When Al-site Hf neighboring Al-site Ga (Hf_Al–Ga_Al) in wurtzite aluminum nitride (energetically preferred configuration in each charge state) is calculated with HSE06 (remark: its two charges lie on unlike sites or axes; not checked against measurements), the Fermi level above E_V at which the stable charge state changes between 0 and -1, for a hydrostatic volume change of -1.5% is 5.115 eV, the Fermi level above E_V at which the stable charge state changes between 0 and -1, for a hydrostatic volume change of +1.5% is 4.925 eV, the defect level E(0/-1) − E_v, (001) biaxial strain of -2% is 5.329 eV, the ε(0/-1) − E_VBM for the lowest-energy orientation under [100] uniaxial stress at -1% strain is 5.080 eV and the ε(0/-1) − E_VBM for the lowest-energy orientation under [100] uniaxial stress at +1% strain is 4.950 eV.